Calculated properties

1. pristine Cu(111), reaction Ru(tmm)(CO)3 → Ru(tmm)(CO)2* + CO* (Ru(tmm)(CO)3 = tricarbonyl(trimethylenemethane)ruthenium) at a full inhibitor layer of benzotriazole (bound by benzotriazole → C6H4N3* + ½ H2; 4.7 per nm²), surface cell area 1.48 nm², p = 10 Pa: transition-state theory on optB88-vdW//r²SCAN+rVV10 (remark: not checked against measurements; a surface atom is drawn up, over an unknown barrier; from a constrained structure, not a true saddle; with estimated vibrations) Arrhenius activation energy for reaction from the adsorbed state (250 °C) 2.68 eV, log10 of the forward rate constant from the adsorbed state (s⁻¹) at 250 °C -12.8, log10 of the reaction probability per surface collision at 250 °C -26.1
2. AlN(0001) slab in which three of every four top aluminum atoms carry NH2 and the fourth carries NH3, reaction N-H* + HfCp(OMe)3 → N-Hf(C5H5)(OMe)2* + MeOH (HfCp(OMe)3 = (cyclopentadienyl)trimethoxohafnium), surface cell area 1.00 nm², p = 10 Pa: transition-state theory on rev-vdW-DF2//r²SCAN+rVV10 (remark: this method missed its lab check on sticking probabilities; a lower path may exist; the polar slab has an unscreened field) Arrhenius activation energy for reaction from the adsorbed state (250 °C) 1.32 eV, log10 of the forward rate constant from the adsorbed state (s⁻¹) at 250 °C -1.6, log10 of the rate constant of the reverse reaction in s⁻¹ at 250 °C 6.7, log10 of the reaction probability per surface collision at 250 °C -16.9